First-principles data

[r2SCAN] orthorhombic Ca₄Mn₂O₇ (space group Cmce): maximum local magnetic moment = 2.91 Bohr magnetons, volume magnetization μ0M = 0.00 T, energy of the lowest non-ferromagnetic order relative to the ferromagnetic state = -110 meV per magnetic atom
[r2SCAN] L10 MnPd (space group P4/mmm): maximum local magnetic moment = 4.13 Bohr magnetons, volume magnetization μ0M = 0.00 T, modulus of the electron spin polarization P(EF) = 0.00 %, energy of the lowest non-ferromagnetic order relative to the ferromagnetic state = -160 meV per magnetic atom; vs experiment: MnPd (CuAuI type, P4/mmm): ordered moment 4.4 μB (for Mn, 298 K, neutron diffraction)
[r²SCAN+U] CrO2 (space group Pnma): maximum local magnetic moment = 1.88 Bohr magnetons, volume magnetization μ0M = 0.75 T, modulus of the electron spin polarization P(EF) = 100 %, energy of the lowest non-ferromagnetic order relative to the ferromagnetic state = 68 meV per magnetic atom; vs experiment: CrO2 (P42/mnm): saturation magnetisation 0.62 T (293 K)
[r2SCAN] tetragonal EuRh₂B₂N (space group I4/mmm): maximum local magnetic moment = 6.56 Bohr magnetons, volume magnetization μ0M = 1.06 T, modulus of the electron spin polarization P(EF) = 70 %, energy of the lowest non-ferromagnetic order relative to the ferromagnetic state = 17 meV per magnetic atom
[r²SCAN+rVV10] triclinic CoIn₂₄Si₁₁S₃₆ (space group P1) (remark: the magnetic order is undecided): maximum local magnetic moment = 2.30 Bohr magnetons, volume magnetization μ0M = 0.02 T, energy of the lowest non-ferromagnetic order relative to the ferromagnetic state = -1 meV per magnetic atom
[r²SCAN+U] cubic Ca₂Fe₂O₇ (space group Fd3̄m): maximum local magnetic moment = 3.03 Bohr magnetons, volume magnetization μ0M = 0.57 T, modulus of the electron spin polarization P(EF) = 100 %, energy of the lowest non-ferromagnetic order relative to the ferromagnetic state = 25 meV per magnetic atom
[r²SCAN+U] SrMg7Ni16O32 (space group I-42m): maximum local magnetic moment = 1.00 Bohr magnetons, volume magnetization μ0M = 0.33 T, energy of the lowest non-ferromagnetic order relative to the ferromagnetic state = 3 meV per magnetic atom
[r²SCAN+rVV10] orthorhombic Gd₂AgSi₃ (space group Imm2): maximum local magnetic moment = 7.13 Bohr magnetons, volume magnetization μ0M = 0.00 T, modulus of the electron spin polarization P(EF) = 0.00 %, energy of the lowest non-ferromagnetic order relative to the ferromagnetic state = -11 meV per magnetic atom
[r²SCANh] monoclinic MnGe₂₃O₄₈ (space group C2) (remark: the magnetic order is undecided): maximum local magnetic moment = 2.34 Bohr magnetons, volume magnetization μ0M = 0.04 T
[r2SCAN] trigonal TaFe₄Ir (space group P3m1): maximum local magnetic moment = 3.07 Bohr magnetons, volume magnetization μ0M = 1.50 T, modulus of the electron spin polarization P(EF) = 19 %, energy of the lowest non-ferromagnetic order relative to the ferromagnetic state = 95 meV per magnetic atom
[r2SCAN] Cu3Au-type Ni₃In: maximum local magnetic moment = 0.36 Bohr magnetons, volume magnetization μ0M = 0.21 T, modulus of the electron spin polarization P(EF) = 65 %, energy of the lowest non-ferromagnetic order relative to the ferromagnetic state = 25 meV per magnetic atom
[r²SCAN+rVV10] cubic La₆In₂O (space group Fm3̄m) (remark: the magnetic order is undecided): maximum local magnetic moment = 0.06 Bohr magnetons, volume magnetization μ0M = 0.00 T, modulus of the electron spin polarization P(EF) = 0.00 %, energy of the lowest non-ferromagnetic order relative to the ferromagnetic state = -4 meV per magnetic atom